Computed values

According to GGA-PBEsol, Ag$_4$Cl$_3$Br [I$\bar{4}$2m] has a hole mass (harmonic mean over directions) of 0.657 m_e, a shear modulus (Hill average) of 2.76 GPa, a Young's modulus (Hill average) of 8.10 GPa, an elastic constant C11 of 40.11 GPa and an elastic constant C12 of 37.51 GPa.

At the EV93 level, Y$_2$TeSeF$_2$ [C2/m] shows a hole mass (harmonic mean over directions) of 0.389 m_e.

At the BEEF-vdW level, AgAlSnTe4 [I-4] shows a hole mass (harmonic mean over directions) of 0.230 m_e.

At the GGA-PBEsol level, Cd$_4$ZnS$_3$Se$_2$ [R3m] shows a hole mass (harmonic mean over directions) of 0.289 m_e, a shear modulus (Hill average) of 18.48 GPa, a Young's modulus (Hill average) of 50.24 GPa, an elastic constant C11 of 88.78 GPa and an elastic constant C12 of 45.95 GPa.

At the GGA-PBEsol level, KAgO$_2$ [C2/m] shows a hole mass (harmonic mean over directions) of 1.681 m_e, a shear modulus (Hill average) of 17.68 GPa, a Young's modulus (Hill average) of 47.30 GPa, a Poisson's ratio (Hill average) of 0.337 and a longitudinal speed of sound in a polycrystal of 3.966 km/s.

At the r²SCAN level, V$_2$RuNiSn$_2$ [I$\bar{4}$2d] shows a hole mass (harmonic mean over directions) of 0.569 m_e.

At the DFT-LDA level, SrHe$_2$TiF$_6$ [Fm$\bar{3}$m] (remark: doubtful) shows a hole mass (harmonic mean over directions) of 5.652 m_e.

At the DFT-LDA level, Zn4SSeTe2 [#160] (remark: doubtful: the gap is so narrow that the bands may be inverted) shows a hole mass (harmonic mean over directions) of 0.168 m_e.